DFT results

When the reaction PH2(tBu) → PH2* + tBu* (opening one of the surface's Si-O bonds; PH2(tBu) = (tert-butyl)phosphine) on dried amorphous SiO2, with strained, exposed Si and 1.4 free OH per nm² (1.45 nm² cell, gas at 10 Pa) is calculated with transition-state theory on HSE06-D3(BJ)//r2SCAN+rVV10 (remark: r2SCAN+rVV10 missed its lab check on sticking probabilities; one patch of a glass that a learned potential made; the slab has a lower form; with estimated vibrations), the log10 of the first-order rate constant for reaction of the adsorbed species, in s⁻¹, at 250 °C is -4.8.